{"formula": "amorphous InGaZnO4 of low density (4.75 g/cm³)", "case": "O atom (neighbours Ga at 1.82 Å (which has 4 O), Zn at 1.98 Å (4 O), In at 2.15 Å (3 O); 3.28 Å from the defect) at an O vacancy holding one H (charge 0; as H on metal; the missing O was bonded to 1 Ga and 2 Zn; nearest metals Ga at 1.7 Å, Zn at 2.8 Å, Zn at 2.8 Å, In at 3.0 Å and In at 3.6 Å)", "xc": "DFT (r2SCAN)", "remark": "not checked against measurements; a learned potential made the glass; this form is never the stable one in HSE06", "¹⁷O isotropic hyperfine coupling constant [MHz]": -59.8, "smallest-magnitude principal value of the ¹⁷O hyperfine tensor [MHz]": -45.0, "intermediate-magnitude ¹⁷O A-tensor principal component [MHz]": -45.3, "principal ¹⁷O hyperfine coupling constant of largest magnitude [MHz]": -89.1}